| compound | space group | system | method | result |
|---|---|---|---|---|
| Ag6IrF12 | R-3, No. 148 | - | r2SCAN | rms displacement along one axis at 0 K (Ag) 0.047 Å; rms displacement along one axis at 0 K (Ir) 0.035 Å; rms displacement along one axis at 0 K (F) 0.075 Å |
| ordered Mg0.75Zn0.25O | Cmmm, No. 65 | p-type transport | r2SCAN + SOC | Seebeck coefficient at 900 K (doping 1e+18 per cm³) 928 μV/K; Seebeck coefficient at 900 K (doping 1e+19 per cm³) 729 μV/K; Seebeck coefficient at 900 K (doping 1e+20 per cm³) 531 μV/K; Seebeck coefficient at 900 K (doping 1e+21 per cm³) 332 μV/K |